First-principles data

compound  space group  system  functional  remark  migration energy along [010] [eV]  upper bound on the migration barrier for three-dimensional diffusion [eV]  E_saddle,max (solute hops) − E_min (solute–vacancy pair) [eV]
titanium monosilicide  No. 62  tantalum diffusing by the vacancy mechanism, substituting for Ti, with an Ti vacancy partner, cell setting b < c < a  PBEsol on r2SCAN geometries  not checked against measurements; activation energies built on it missed their lab check  4.01  4.51  4.01